crystal & system & method & remark & result \\
\hline
clean (111) surface of copper & reaction [C2H3O2]* + Hf(MeCp)2Me(OMe) → Me* + [C2H3O2]Hf(MeCp)2(OMe)* (Hf(MeCp)2Me(OMe) = methoxo(methyl)bis(methylcyclopentadienyl)hafnium) at a full inhibitor layer of acetic acid (bound by AcOH → C2H3O2* + ½ H2; 6.7 per nm²), less one molecule per cell,, cell footprint 1.48 nm² & r2SCAN+rVV10 & an unconfirmed saddle & dTS(Hf–O), reacting atoms 2.36 angstrom; dTS(Hf–C), reacting atoms 2.48 angstrom; dTS(C–Cu), reacting atoms 2.33 angstrom \\
bixbyite indium sesquioxide & (Hᵢ + Oᵢ) complex, lowest-energy configuration for each charge state & DD-r2SCAN & not checked against measurements & min eig(Pij), elastic dipole tensor, q = -1, EF − E_VBM = 0 (positive for expansion) 8.1 eV; median eigenvalue of Pij for q = -1 and EF = Ev (positive = lattice expansion) 15.9 eV; maximum principal elastic dipole, charge -1, EF − E_VBM = 0 (positive for expansion) 15.9 eV \\